First-principles data

polar-oriented Al$_{0.25}$Ga$_{0.75}$N with Si$_3$N$_4$ overlayers, N atom (bonded to 2 Al at 1.90 to 1.91 Å and 2 Ga at 1.95 to 1.97 Å; 6.0 Å into the Al0.25Ga0.75N from the interface at the N face (000-1) of Al0.25Ga0.75N) in a stack by PBEsol ΔSCF on HSE06 geometries (remark: atoms' shifts narrowly missed their lab check; one small model of the interface) → N 1s BE shift (reference: mean peak position inside the Al$_{0.25}$Ga$_{0.75}$N) -0.09 eV, initial-state N 1s CLS (vs. Al$_{0.25}$Ga$_{0.75}$N interior average) -0.20 eV, core-hole screening contribution to the N 1s shift with respect to the average line in the interior of the Al$_{0.25}$Ga$_{0.75}$N 0.11 eV
uncovered (111) face of rhodium, N atom (in C6H18HfN3; bonded to 2 C and Hf) of the adsorbed product of the step Hf(NMe2)4 → Hf(NMe2)3* + NMe2*, coverage 1.01 per nm² by RPBE ΔSCF on r2SCAN+rVV10 geometries (remark: not checked against measurements; the product may have lower forms; the hole is probably overscreened in this small cell) → N 1s XPS chemical shift vs. N bonded to 2 C and Hf in tetrakis(dimethylamido)hafnium vapor with the work function of the adsorbate-free surface added 0.04 eV
uncovered (0001) face of ruthenium, N atom (bonded to 2 H and N, and to Ru of the surface; one of 2 alike) of intact adsorbed N2H4, coverage 0.99 per nm² by PBEsol ΔSCF on r2SCAN+rVV10 geometries (remark: not checked against measurements) → N 1s XPS chemical shift vs. N bonded to 2 H and N in N$_2$H$_4$ vapor with the adsorbate-free substrate's work function added 0.18 eV
α-cristobalite SiO2(101) with 4.9 single silanols per nm², N atom (in C6H18HfMgN3O; bonded to 2 C and Hf; one of 2 alike) of the adsorbed product of the step Mg-O-H* + Hf(NMe2)4 → Mg-O-Hf(NMe2)3* + HNMe2 (earlier: MgCp2 binds at O-H and loses Cp as CpH, then H2O replaces the grafted group's Cp with OH, releasing CpH), coverage 0.61 per nm² by HSE06 ΔSCF on r2SCAN+rVV10 geometries (remark: not checked against measurements; the product may have lower forms) → N 1s ΔBE (ref.: N bound to 2 C and 1 Hf in gaseous Hf[N(CH3)2]4) 0.57 eV
bare RuAl(110), N atom (in C6H18N3Sn; bonded to 2 C and Sn; one of 2 alike) of reacted Sn(NMe2)4 (split into C6H18N3Sn (on Al and Ru) and C2H6N (on Al and Ru)), coverage 1.00 per nm² by RPBE ΔSCF on r2SCAN+rVV10 geometries (remark: not checked against measurements; other products may be lower) → N 1s BE shift vs. N bonded to 2 C and Sn in Sn(NMe2)4(g) (WF of adsorbate-free surface added) -1.10 eV
Si(100)-(2×1), with one NH2 and one H on each dimer, and every NH2 on the same side of the row, N atom (in C9H24HfN3; bonded to 2 C and Hf; one of 3 alike) of the adsorbed product of the step N-H* + Hf(NEtMe)4 → N-Hf(NEtMe)3* + HNEtMe, coverage 0.85 per nm² by PBEsol ΔSCF on r2SCAN+rVV10 geometries (remark: not checked against measurements; the product may have lower forms) → N 1s binding energy shift vs. N bound to 2 C and Hf in gaseous TEMAH -1.33 eV
amorphous Si$_3$N$_4$ with areal densities of 4.3 × 10¹⁴ NH$_2$/cm² and 4.3 × 10¹⁴ NH/cm², N atom (bonded to 2 H and C, and to Si of the surface; donating an H bond to N) of intact adsorbed BuNH2, coverage 0.86 per nm² by HSE06 ΔSCF on r2SCAN+rVV10 geometries (remark: not checked against measurements; one small patch, and a learned potential made the glass; the surface is metastable, as it has a lower form; a bond of the surface opens) → core-level N 1s binding-energy shift (relative to N bonded to 2 H and C in gaseous BuNH2) 0.74 eV
clean (-111) face of ZrO$_2$ in the monoclinic phase, N atom (bonded to 2 C, and to Zr of the surface) of intact adsorbed pyridine, coverage 0.75 per nm² by PBEsol ΔSCF on r2SCAN+rVV10 geometries (remark: not checked against measurements) → core-level N 1s binding-energy shift (relative to N bonded to 2 C in gaseous pyridine) 0.52 eV
uncovered (110) face of molybdenum, N atom (in C6H18HfN3; bonded to 2 C and Hf) of the adsorbed product of the step Hf(NMe2)4 → Hf(NMe2)3* + NMe2*, coverage 0.89 per nm² by r2SCAN ΔSCF on r2SCAN+rVV10 geometries (remark: not checked against measurements; the product may have lower forms; the hole is probably overscreened in this small cell; a charge-transfer final state, so the main line may lie higher) → N 1s XPS chemical shift vs. N bonded to 2 C and Hf in tetrakis(dimethylamido)hafnium vapor with the work function of the adsorbate-free surface added -0.12 eV, final-state (screening) part of the N 1s shift (relative to N bonded to 2 C and Hf in gaseous Hf(NMe2)4, after adding the adsorbate-free surface's work function) -1.72 eV
hydroxylated monoclinic HfO$_2$ (-111) facet with 2.3 terminal OH and 2.3 μ-OH groups per nm², N atom (in C8H21HfN2O; bonded to 2 C and Hf, and to Hf of the surface) of the adsorbed product of the step O-Hf(NEt2)3* + H2O → O-Hf(NEt2)2(OH)* + HNEt2 (earlier: Hf(NEt2)4 binds at O-H and loses NEt2 as HNEt2), coverage 0.76 per nm² by PBEsol ΔSCF on r2SCAN+rVV10 geometries (remark: not checked against measurements; the product may have lower forms) → core-level N 1s binding-energy shift (relative to N bonded to 2 C and Hf in gaseous Hf(NEt2)4) 0.51 eV
gallium nitride, calcium replacing gallium, charge -1, atom: N with 3 Ga at 1.88 to 1.89 Å and 1 Ca at 2.22 Å, 2.2 Å from the defect by PBEsol ΔSCF on r2SCAN geometries (remark: such values missed their lab check) → N 1s XPS chemical shift relative to the defect-free host -1.26 eV
sinoite (disilicon dinitride oxide), zinc replacing silicon, charge -2, atom: N with 2 Si at 1.65 Å and 1 Zn at 1.95 Å, 2.0 Å from the defect by HSE06 ΔSCF on r2SCAN geometries (remark: such values missed their lab check) → N 1s XPS chemical shift relative to the defect-free host -2.86 eV
pristine am-InGaZnO$_4$ surface, N atom (bonded to 2 C and Zr, and to Zn of the surface) of intact adsorbed ZrCp(NMe2)3, coverage 0.86 per nm² by PBEsol ΔSCF on r2SCAN+rVV10 geometries (remark: not checked against measurements; one small patch, and a learned potential made the glass; at best metastable, as a reacted form is lower) → ΔBE(N 1s) relative to N bound to 2 C and Zr in CpZr(NMe2)3 vapor 1.55 eV
Ir(111) with one fcc-bound O atom per four top-layer Ir atoms (2×2 periodicity), N atom (bonded to N) of intact adsorbed N2, coverage 0.98 per nm² by PBEsol ΔSCF on r2SCAN+rVV10 geometries (remark: not checked against measurements) → N 1s XPS BE shift (ref. N bonded to N in N$_2$ gas, adsorbate-free surface WF added) -5.19 eV
monoclinic ordered Hf$_{0.5}$Zr$_{0.5}$O$_2$ (#7), defect pair of nitrogen replacing oxygen and magnesium replacing hafnium, polar orthorhombic phase, Hf and Zr in alternate (001) planes, charge -1, on the O site with 2 Hf at 2.04 to 2.14 Å and 1 Zr at 2.17 Å, atom: N with 1 O at 1.52 Å, 1 Hf at 2.11 Å, 2 Zr at 2.19 to 2.69 Å and 1 Mg at 2.27 Å, part of the defect by r2SCAN ΔSCF (remark: such values missed their lab check) → N 1s BE shift referenced to the nitrogen-on-oxygen defect with charge -1 1.98 eV, N 1s initial-state CLS vs. N_O (q = -1) 1.79 eV, final-state screening term in ΔE$_B$(N 1s) relative to N_O(q = -1) 0.19 eV
pseudomorphic Al0.25Ga0.75N on GaN(0001), N atom (bonded to 4 Ga at 1.94 to 1.96 Å; 5.0 Å from the defect's centre; 1.0 Å into the GaN from the interface at the N face (000-1) of GaN) at interstitial H (charge -1; 0.3 Å into the Al0.25Ga0.75N from the interface at the N face (000-1) of GaN) in a stack by r2SCAN ΔSCF on HSE06 geometries (remark: atoms' shifts narrowly missed their lab check; one small model of the interface; the alloy is an ordered stand-in) → ΔBE(N 1s) vs. the interior average of defect-free GaN -0.32 eV
amorphous Al$_2$O$_3$ sandwiched between TiN(001) electrodes with 5.2 additional O atoms/nm², N atom (bonded to 5 Ti at 2.04 to 2.16 Å; 4.0 Å from the defect's centre; in the electrode's outer plane) at Y on Al's site (3.6 Å into the amorphous Al2O3 from the electrode's outer plane) in a stack by r2SCAN ΔSCF (remark: atoms' shifts narrowly missed their lab check; one small model of the interface; the stack has a lower, rebuilt form; includes a wider rearrangement of the stack; atoms move off their sites) → defect-induced shift in the N 1s binding energy of the same atom -0.12 eV